Simulation summary

When a substitutional Cl impurity at the C site (Cl_C) in β-SiC (charge state +2, 1 unpaired electron) is calculated with r²SCAN + T-matrix (remark: not checked against measurements; the defect's scattering is probably a little low; a charged defect's resonance can depend on the cell's size; leaves out scattering by the defect's spin or reorientation), the first (lowest) phonon-scattering resonance frequency, from phase shifts, whether sharp or broad is 6.1 THz.
When a substitutional Ni impurity at the Al site (Ni_Al) in AlN (neutral charge state, spin magnetic moment 3 μ_B) is calculated with r²SCAN + T-matrix (remark: not checked against measurements; leaves out scattering by the defect's spin or reorientation), the first (lowest) phonon-scattering resonance frequency, from phase shifts, whether sharp or broad is 5.7 THz.
We ran PBEsol (partly with r²SCAN force constants) + T-matrix on a substitutional Co impurity at the Al site (Co_Al) in alpha-Al2O3 [#167] (net charge: -1, number of unpaired electrons: 3) (remark: not checked against measurements; the defect's scattering is probably a little low; a charged defect's resonance can depend on the cell's size; leaves out scattering by the defect's spin or reorientation) and found that its first (lowest) phonon-scattering resonance frequency, from phase shifts, whether sharp or broad is 5.2 THz.
We ran PBEsol (partly with r²SCAN force constants) + T-matrix on Au on Si's site in zinc-blende GeSi [F-43m] (ordered model, charge +1) (remark: not checked against measurements; rough, as its electronic state depends on the k-points; the real, disordered material conducts heat much less well; the force constants are rough) and found that its first (lowest) phonon-scattering resonance frequency, from phase shifts, whether sharp or broad is 1.0 THz.
When H in an interstitial position (H_i) in AlSb (charge state -1) is calculated with PBEsol (partly with r²SCAN force constants) + T-matrix (remark: not checked against measurements; the defect's scattering is probably a little low; a charged defect's resonance can depend on the cell's size), the first (lowest) phonon-scattering resonance frequency, from phase shifts, whether sharp or broad is 1.6 THz.
We ran HSE06 (partly with r²SCAN force constants) + T-matrix on a substitutional Au impurity at the Zn site (Au_Zn) in ZnO (relaxed off-site Au configuration, +1 charge state) (remark: not checked against measurements; the defect's scattering is probably a little low; a charged defect's resonance can depend on the cell's size) and found that its first (lowest) phonon-scattering resonance frequency, from phase shifts, whether sharp or broad is 2.0 THz.
When B on Zn's site in zinc-blende ZnSe [F-43m] (charge +1) is calculated with PBEsol (partly with r²SCAN force constants) + T-matrix (remark: not checked against measurements; the defect's scattering is probably a little low; a charged defect's resonance can depend on the cell's size), the first (lowest) phonon-scattering resonance frequency, from phase shifts, whether sharp or broad is 3.0 THz.
We ran r²SCAN + T-matrix on a substitutional Ni impurity at the In site (Ni_In) in bixbyite In2O3 (S6-symmetric In site, charge -1, 2 unpaired electrons) (remark: not checked against measurements; the defect's scattering is probably a little low; a charged defect's resonance can depend on the cell's size; leaves out scattering by the defect's spin or reorientation) and found that its first (lowest) phonon-scattering resonance frequency, from phase shifts, whether sharp or broad is 4.1 THz.
We ran r²SCAN + T-matrix on H on Ge's site in diamond-cubic Ge [Fd-3m] (charge -3, H relaxed off the site, like an interstitial beside a vacancy) (remark: not checked against measurements; rough, as its electronic state depends on the k-points; rough, as an atom is too loosely held to be harmonic; sensitive to a small gap between the defect's levels) and found that its first (lowest) phonon-scattering resonance frequency, from phase shifts, whether sharp or broad is 1.6 THz.
We ran HSE06 (partly with r²SCAN force constants) + T-matrix on Zn in an interstitial position (Zn_i) in C [#227] (charge state -1, 1 unpaired electron) (remark: not checked against measurements; leaves out scattering by the defect's spin or reorientation; from a small supercell, whose images affect the defect strongly) and found that its first (lowest) phonon-scattering resonance frequency, from phase shifts, whether sharp or broad is 7.0 THz.
We ran r²SCAN + T-matrix on Fe on Zn's site in ZnInGaO4 [R3m] (ordered model, charge +1, 5 unpaired electrons) (remark: not checked against measurements; the defect's scattering is probably a little low; a charged defect's resonance can depend on the cell's size; leaves out scattering by the defect's spin or reorientation; the real, disordered material conducts heat much less well) and found that its first (lowest) phonon-scattering resonance frequency, from phase shifts, whether sharp or broad is 5.4 THz.
When F in an interstitial position (F_i) in c-BN (charge state -1) is calculated with PBEsol (partly with r²SCAN force constants) + T-matrix (remark: not checked against measurements; the defect's scattering is probably a little low; a charged defect's resonance can depend on the cell's size), the first (lowest) phonon-scattering resonance frequency, from phase shifts, whether sharp or broad is 8.3 THz.